Computed values

1. Mg$_2$SnSi(SO$_4$)$_6$ in R3: r2SCANh calculated band gap 5.10 eV
2. CaAu2O4 in I41/a: HSE06 calculated band gap 3.35 eV